formula	symmetry	case	theory	remark	result
amorphous SiO2 with 4.1 OH per nm²	-	reaction O-H* + O-Al(OiPr)2* → (O)2Al(OiPr)* + iPrOH (later ligand exchange; following O-H* + Al(OiPr)3 → O-Al(OiPr)2* + iPrOH; the grafted Al is bonded to one O and one OH of the surface), 1.45 nm² cell	r²SCAN+rVV10	one patch of a glass that a learned potential made	TS bond length of the new H-O bond 1.23 Å; saddle-point distance R(O···H) of the bond broken in the reaction 1.19 Å; saddle-point distance R(Al···O) of the bond broken in the reaction 1.81 Å; lower bound on the imaginary frequency of the transition state 793 cm^-1
Sr/Si co-doped zinc-blende AlN (16.7% Sr and 16.7% Si, as fractions of cation sites)	-	unstressed, disorder represented by a single Al32Sr8Si8N48 quasirandom cell	r²SCAN+rVV10	-	N effective coordination number 3.2; average bond length l_av of N 1.874 Å
a shorted capacitor of polar (Pca21) Hf0.5Zr0.5O2 (111) between Ru(0001) electrodes	-	6 cation planes thick, ordered alloy, hcp Ru strained to fit the film, single domain, polarization counted from cubic fluorite, with Ga in place of all the outermost cations and 1/2 O removed for each outermost cation at its top interface, polarized toward the top interface	r²SCAN+rVV10	not checked against measurements; an interface reacted	P_z(film center)/P_z(bulk) 124 %
gaseous VPhCl3	-	name: trichloro(phenyl)vanadium	binary-encounter-Bethe (BEB) theory on Hartree-Fock orbitals with an ωB97M-V threshold	not checked against measurements	total electron-impact ionization cross section at 10 eV 0.0535 Å²; total electron-impact ionization cross section at 12 eV 0.565 Å²; total electron-impact ionization cross section at 15 eV 2.76 Å²; total electron-impact ionization cross section at 20 eV 7.99 Å²; total electron-impact ionization cross section at 30 eV 15.5 Å²; total electron-impact ionization cross section at 50 eV 21.9 Å²
an O vacancy with added N near the interface of amorphous HfO2 on amorphous SiO2 (model 2)	-	1.0 Å into the amorphous HfO2 from interface 1	DFT-HSE06	one site in one model; a metastable level; includes a wider rearrangement of the stack; this method missed its lab check	(+3/+2) charge transition level above the VBM of amorphous HfO2 1.88 eV
θ-alumina	-	N atom occupying an O lattice site complexed with a N atom occupying an O lattice site, charge: +1 e, spin: 1/2, sites: O (CN 3, avg. O–Al 1.79 Å) and O (CN 3, avg. O–Al 1.79 Å), point group: ~C_2h	r²SCAN on HSE06 geometries	this charge is never the stable one	combined contribution of all aluminum atoms to the net spin magnetisation 0.11 electrons; combined contribution of all nitrogen atoms to the net spin magnetisation 0.77 electrons; combined contribution of all oxygen atoms to the net spin magnetisation 0.11 electrons
clean (10-10)-oriented AlN surface	-	Cl atom (in Cl3Si; bonded to Si, and to Al of the surface; Cl-Si 2.14 Å, Cl-surface Al 2.42 Å) of the adsorbed product of the step Si2Cl6 → SiCl3* + SiCl3* (SiCl3 = trichlorosilyl), surface coverage 1.08 nm⁻²	r²SCAN+rVV10	the product may have lower forms	Δz above the uppermost heavy atom of the adsorbate-free surface 2.1 Å
aqueous conversion of [Co(HSO4)(H2O)5]²⁺ (octahedral, singlet, ligand bound by 1 sulfuryl O, protonated at sulfuryl O) to [Co(HSO4)(H2O)5]²⁺ (octahedral, quintet, ligand bound by 1 sulfuryl O, protonated at sulfuryl O)	-	ligand, in any protonation state: sulfate	PBE0-D3(BJ)/SMD//B3LYP-D4 with no outer waters	not checked against measurements	ΔG°(25 °C) 7.6 kJ mol⁻¹
Al(CH3)BrCl on aluminum-terminated D0₂₃-structured ZrAl3(110)	-	-	optB88-vdW//rev-vdW-DF2	the same calculation in rev-vdW-DF2 missed its lab check	ΔE_ads (negative for stable adsorption) -1.97 eV; formation energy relative to Al(s), HBr(g), CH4(g), HCl(g) and H2(g) -3.74 eV
aqueous-phase hydrolysis of the Si-N linkage by water in the Si(CH3)2(NH2)-NHSiH3 cluster representing SiCN	-	pure water, 3 explicit water molecules added, via the associative pathway	LC-ωPBE-D3(BJ)/SMD//B3LYP-D4	this method missed its lab check; rough, as its top isn't a saddle; ωB97M-V's Si-N barriers are far below those from measured etch rates	Gibbs free energy barrier at 25 °C (largest rise from the reactants or any preceding minimum) 81.7 kJ mol⁻¹; log10 of the pseudo-first-order Eyring rate constant per bond in s⁻¹ at 25 °C in pure water -1.5
Si4O5N2 layer on the (001) surface of silicon	-	Si atom (bonded to 1 H at 1.47 Å, 2 O at 1.61 to 1.62 Å and 1 N at 1.72 Å; 1.9 Å from the defect's centre; 4.6 Å into the amorphous Si4O5N2 from the other interface) at an O vacancy (charge +1; spin moment 1 μB; 4.7 Å into the amorphous Si4O5N2 from the interface) in a stack	PBEsol ΔSCF on HSE06 geometries	atoms' shifts narrowly missed their lab check; one small model of the interface; atoms move off their sites; a bond of the stack has broken; the frozen core made Si's shifts 12% too large in test molecules; includes this model's interface dipole	initial-state component of the Si 2p binding-energy shift, referenced to the average peak position inside the pristine silicon 1.03 eV; final-state contribution to the Si 2p core-level shift relative to the mean line inside defect-free Si 2.06 eV
amorphous InZnO_x (In/Zn = 5/1)	-	In atom (bonded to 6 O; 3.40 Å from the defect) at interstitial H (charge -1; as H on metal; nearest metals In at 1.9 Å, In at 2.0 Å, In at 2.8 Å, Zn at 3.0 Å and In at 3.2 Å)	DFT-r2SCAN	such values missed their lab check, which had only other elements; a learned potential made the glass; usually not the lowest form at this charge; includes a lasting rearrangement of the glass; the sign means little, as η is near 1	¹¹⁵In quadrupolar coupling constant C_Q 198 MHz; quadrupolar asymmetry parameter η_Q 1
a parallel bilayer of GaS in AbbA AbbA stacking	-	under a vertical pressure of 8 GPa, sites lettered from the bottom, anions in capitals	r²SCAN+rVV10	not checked against measurements	energy (enthalpy) referenced to the AbbA BccB stacking 388.13 meV per unit cell; interlayer gap Δz between the interfacial atomic planes 3.159 Å
bimolecular gas-phase addition step BCl3 + MoOCl3 → Mo(BCl2O)Cl4	-	-	ωB97M-V//ωB97X-D3(BJ)	not checked against measurements	enthalpy of TS 1 of 2 at 298 K relative to the separated reactants, doublet surface 1.6 kJ mol⁻¹
4H polytype of SiC (P6₃mc) with beryllium substituted for 2.78% of its silicon atoms (1.3×10²¹ dopants per cm³)	-	periodically repeated neutral dopants, h site coordinated by 4 C, r2SCAN lattice constants of the pristine host, site symmetry 3m, no SOC	TASK on r²SCAN geometries	not checked against measurements; another form is close in energy, and other methods may prefer it; one dopant per cell can't show mixed charge states	number of valence-band holes per acceptor 2
boron arsenide (BAs)	No. 216	Fe_B at the As core of the 90° Shockley partial dislocation, Burgers vector 1/6⟨112⟩, line along ⟨110⟩, glide plane (111), core structure: glide set, with the double-period reconstruction, one defect per 13.5 Å of line	DFT-r2SCAN	not checked against measurements; an electronic state is unsure	Fermi level above the bulk VBM at which the defect in the bulk changes between charge states +1 and 0 0.34 eV; Fermi level above the bulk VBM at which the defect in the bulk changes between charge states 0 and -1 0.47 eV; Fermi level above the bulk VBM at which the defect in the bulk changes between charge states -1 and -2 1.37 eV
amorphous In-Ga-Zn oxide (In:Ga:Zn = 2:3:1)	-	O atom (neighbours Ga at 1.83 Å (which has 4 O), Zn at 1.89 Å (5 O), In at 2.16 Å (5 O); 2.97 Å from the defect) at an O vacancy (charge 0; the missing O was bonded to 2 In and 1 Ga; nearest metals Ga at 1.5 Å, In at 2.4 Å, In at 2.5 Å, Zn at 2.9 Å and Ga at 2.9 Å), 1 eV broadening, energy scale calibrated to ZnO's measured peak	r²SCAN with a full core hole	not checked against measurements; a learned potential made the glass	cross section at the 1st of 4 maxima in the O K-edge NEXAFS spectrum 1.00 Mb; peak absorption cross section at the oxygen K edge (2nd peak out of 4) 1.04 Mb; photoabsorption cross-section σ at the 3rd of 4 O K-edge peaks 0.74 Mb; peak absorption cross section σ_peak at the oxygen K edge (4th peak out of 4) 0.57 Mb
Si-Si bond oxidation by Cl2 in water (silicon cluster model Si(SiH3)(OH)2-SiH3)	-	concerted oxidation with 3 additional explicit waters, etchant concentration 1 mol L⁻¹	r²SCAN-D4/SMD//B3LYP-D4	this method missed its lab check; the change with temperature is unreliable	common logarithm of the transition-state theory (TST) rate per bond per second in 1 molar etchant at 80 °C 5.9
gaseous GeH3(OtBu)	-	name: (tert-butoxy)germane	binary-encounter-Bethe (BEB) theory on G0W0 levels//ωB97X-D3(BJ)	not checked against measurements	total electron-impact ionization cross section at 100 eV 17.3 Å²; total electron-impact ionization cross section at 200 eV 13.6 Å²; total electron-impact ionization cross section at 500 eV 7.94 Å²; total electron-impact ionization cross section at 1000 eV 4.80 Å²
tetragonal (P42/nmc) ZrO2 co-doped with 6.25 at.% Ca and 6.25 at.% Mo (cation basis)	-	unstressed, disorder represented by a single Zr28Ca2Mo2O64 quasirandom cell	DFT-PBEsol	not checked against measurements	smallest of the three pseudocubic lattice parameters 5.084 Å; b_pc (a_pc ≤ b_pc ≤ c_pc) 5.117 Å; largest pseudocubic lattice parameter 5.178 Å
glassy La2O3	-	reaction La-O + H2 → La-H + H-O of one molecule with one La-O bond, at one 2.44 Å bond picked for a low transition state, with the attacked La bonded to 6 O, and the leaving O to 4 La at angles of 90°, 119° and 137° to the bond, at the transition state	r²SCAN+rVV10	a learned potential made the glass; the attacked bond doesn't fully break	Bader atomic charge Q of the attacked lanthanum centre 2.08 e; atoms-in-molecules (AIM) net charge of the leaving oxygen -1.35 e; Bader charge on the attacking H atom of the molecule -0.39 e; q_Bader(transferred H) 0.28 e
monoclinic ZrO2(-111) hydroxylated to 4.5 bridged OH groups/nm²	-	surface Zr atom (bonded to 6 O, and to Cl of the adsorbate; 1.5 Å below the adsorbate-free surface's top heavy atom; one of 2 alike) beside reacted PCl3 (split into ClP (on O) and 2 × Cl (on Zr)), surface coverage 0.75 nm⁻²	HSE06 ΔSCF on r²SCAN+rVV10 geometries	its lab check passed, but had no case like this; other products may be lower; less sure for a transition metal in a compound	ΔE_B(Zr 3d5/2) relative to the substrate line 0.17 eV
amorphous InGaO_x (In/Ga = 1/5)	-	O atom (of a hydroxyl; neighbours Ga at 1.88 Å (which has 5 O), Ga at 1.88 Å (4 O); H at 0.971 Å; 0.97 Å from the defect) at interstitial H (charge +1; as a hydroxyl; nearest metals Ga at 2.4 Å, Ga at 2.5 Å, Ga at 2.7 Å, Ga at 2.7 Å and In at 3.5 Å)	DFT-r2SCAN	not checked against measurements; a learned potential made the glass; includes a lasting rearrangement of the glass; without the cell's charged background, about 0.2 eV higher per unit of positive charge; with the core hole its sign may differ	O 1s BE shift (initial state only) vs. mean O BE of the defect-free film 1.17 eV; initial-state contribution to the O 1s binding energy shift, referenced to the same atom with no defect present 0.99 eV
HfO2	Pca21	Y on Hf's site next to Zr on Hf's site, charge 0, spin 1/2, about C1 symmetry, nucleus: O with 3 Hf at 2.13 to 2.25 Å and 1 O at 2.35 Å, with the most spin	r²SCAN on HSE06 geometries	the electron may be partly the host's own; in a test radical the isotropic part was over 25% off the all-electron value	¹⁷O isotropic hyperfine coupling constant -76.4 MHz; anisotropic ¹⁷O hyperfine coupling constant b (A∥ = a + 2b) -82.4 MHz
amorphous GaZnO_x (Ga/Zn = 1/1)	-	Zn atom (neighbours O at 1.83 and 2.01 Å; H at 1.54 Å; nearest metal Ga at 3.03 Å; 1.54 Å from the defect) at an O vacancy holding one H (charge +1; as H on metal; the missing O was bonded to 1 Ga and 3 Zn; nearest metals Zn at 2.0 Å, Zn at 2.0 Å, Ga at 2.1 Å, Zn at 2.1 Å and Ga at 3.2 Å)	HSE06 on r²SCAN geometries	such values missed their lab check; a learned potential made the glass	⁶⁷Zn NMR quadrupolar coupling parameter C_Q 51.4 MHz; quadrupolar asymmetry parameter η_Q 0.81
c-indium oxide	-	Os atom occupying an In lattice site, charge +3, spin 1, on the In site with 6 O at a mean 2.19 Å, about C2 symmetry, nucleus: In with 6 O at 2.08 to 2.43 Å, 3.43 Å from the atom with the most spin, mean of 2 alike	DFT-HSE06	-	Voronoi atomic spin population ρ 0.004 electrons; N_s↑ − N_s↓ in the atom's PAW sphere 0.002 electrons; p-orbital spin population in the atom's PAW sphere 0.002 electrons; N_d↑ − N_d↓ in the atom's PAW sphere 0.001 electrons
O-site F in amorphous Ga-Zn mixed oxide ([Ga]:[Zn] = 5:1)	-	at an O site with original Ga–O bond lengths of 1.84, 1.88 and 1.90 Å	DFT-r2SCAN	a learned potential made the glass; not checked against measurements; one site in one model	Fermi level, counted upwards from the conduction band minimum, at which the ion takes two electrons and parts into a neutral O vacancy and a distant ion (charge +1) 0.40 eV
reaction (CH3)2NNH2* → N(CH3)2* + NH2* on Ru(0001) precovered with 3.1 Me-amd per nm²	-	1.59 nm² cell, Me-amd: N,N'-dimethylacetamidinate	optB88-vdW//rev-vdW-DF2	the same calculation in rev-vdW-DF2 missed its lab check on clean surfaces' barriers; the barrier may be too high, as the path starts above the reactants' lowest state	intrinsic activation energy of the surface step, from the adsorbed reactant 0.95 eV; transition-state level on the energy profile, with the gas-phase reactant as zero 0.51 eV
the reaction SiHBr2* → SiHBr* + Br* on Si-terminated HfSi(210) (axes b < c < a)	-	-	optB88-vdW//rev-vdW-DF2	the same calculation in rev-vdW-DF2 missed its lab check	intrinsic activation energy of the surface step, from the adsorbed reactant 0.07 eV
cobalt (Co)	No. 225	B step edge (close-packed, triangular microfacet) on the (111) face, no reconstruction, monolayer-high, from the (331) vicinal surface with 5.0 Å wide terraces	LDA on rescaled PBEsol geometries	such dipoles came out smaller than the few measured ones	step dipole moment per repeat unit (positive when it reduces the work function) 0.183 D
amorphous InGaO_x (In/Ga = 2/1)	-	In atom (bonded to 6 O; to 5 O without the defect; 2.61 Å from the defect) at interstitial H (charge -1; as a hydroxyl; nearest metals In at 2.4 Å, In at 2.5 Å, In at 2.5 Å, In at 2.6 Å and Ga at 3.0 Å)	DFT-r2SCAN	not checked against measurements; a learned potential made the glass; metals trap two of the electrons, and in HSE06 such forms are almost never as stable as charge +1; includes a lasting rearrangement of the glass; without the cell's charged background, about 0.2 eV higher per unit of positive charge; with the core hole its sign may differ	In 1s BE shift (initial state only) vs. mean In BE of the defect-free film 0.17 eV; initial-state contribution to the In 1s binding energy shift, referenced to the same atom with no defect present 0.21 eV
Al7BN8	No. 8	Re atom occupying an Al lattice site, ordered alloy, Wyckoff position 4b, coordinated by 4 N at an average distance of 1.90 Å	DD-RSH-CAM	-	most positive stable charge state 4 e